formula	space group	system	theory	free-carrier plasma frequency ωp [eV]
orthorhombic Ca₃PtN	Cmcm, No. 63	-	r2SCAN+rVV10, from the optical spectrum	3.46
tetragonal BaPd₂Bi₂	P4/nmm, No. 129	-	r2SCAN+rVV10, from the optical spectrum	3.98
SrCu2As2	I4/mmm	-	r2SCAN, from the optical spectrum	6.90
1T-NbTe2	P-3m1	-	r2SCAN+rVV10, from the optical spectrum	3.39
tetragonal ScIrSn₄	P4/nbm, No. 125	-	r2SCAN, from the optical spectrum	2.70
LiZn2	Fd-3m	-	r2SCAN, from the optical spectrum	6.14
rhombohedral Hg₂AuSbF₆	R-3, No. 148	-	r2SCAN+rVV10, from the optical spectrum	5.36
Na8PdBi7Sb2	Pmma	wavelength: 633, thickness: 10	r2SCAN+rVV10, from the optical spectrum	6.28
BaPt2Ga2	I4/mmm	-	r2SCAN, from the optical spectrum	5.43
hexagonal zirconium(III) iodide	P6₃/mcm, No. 193	-	r2SCAN+rVV10, from the optical spectrum	2.24
cubic PtZnSn	F-43m, No. 216	-	r2SCAN, from the optical spectrum	8.10
HfGeSe	P4/nmm	-	r2SCAN+rVV10, from the optical spectrum	2.76
Sc5Mo4Ru6	I4/mmm	wavelength: 633, thickness: 10	PBEsol, from the optical spectrum	4.85
Ni6SnSe2	I-4m2	-	r2SCAN+rVV10, from the optical spectrum	3.50
CuAl2-type dimolybdenum boride	-	-	r2SCAN, from the optical spectrum	5.83
cubic PtCuBi	F-43m, No. 216	-	r2SCAN+rVV10, from the optical spectrum	6.38